tetragonal Li2La2Ti3O10 in I4/mmm
functional: r2SCAN meta-GGA
static dielectric constant κ: 107.0

tetragonal KMnSb in P4/nmm
functional: r2SCAN+rVV10 and HSE06
static dielectric constant κ: 10.0

monoclinic YMnTeO6 in C2/c
functional: r2SCAN+U and HSE06
static dielectric constant κ: 13.5

two-layer pseudowollastonite (CaSiO3) in C2/c
functional: r2SCAN meta-GGA
static dielectric constant κ: 9.2
experimental value: static permittivity 6.82 (α, ceramic, microwave frequency)

monoclinic AuP2O6 in C2/c
functional: r2SCAN and HSE06
static dielectric constant κ: 5.1

TTCP (tetracalcium phosphate)
functional: r2SCAN meta-GGA
static dielectric constant κ: 10.4

PrZnSbO in P4/nmm
functional: r2SCAN meta-GGA
static dielectric constant κ: 23.5

triclinic Na2Cd3(P2O7)2 in P-1
functional: r2SCAN meta-GGA
static dielectric constant κ: 7.8

Gd3ONSe2 in C2/m
functional: r2SCAN and HSE06
static dielectric constant κ: 15.9

triclinic AgCN4H4 in P-1
functional: r2SCAN and r2SCAN+rVV10
static dielectric constant κ: 6.9

tetragonal Ca5Bi3F in I4/mcm
functional: r2SCAN and r2SCAN+rVV10
static dielectric constant κ: 23.6

sodalite-type Cd4Al6O12S
functional: r2SCAN meta-GGA
static dielectric constant κ: 6.7

tetragonal calcium hexafluoroarsenate in I-42d
functional: r2SCAN meta-GGA
static dielectric constant κ: 3.8

Rb4K2Fe2O5 in C2/m
functional: r2SCAN+U and HSE06
static dielectric constant κ: 9.9

monoclinic Sr2SnBiP in P21/m
functional: r2SCAN and r2SCAN+rVV10
static dielectric constant κ: 15.9

TmNiBi in F-43m
functional: r2SCAN meta-GGA
static dielectric constant κ: 23.0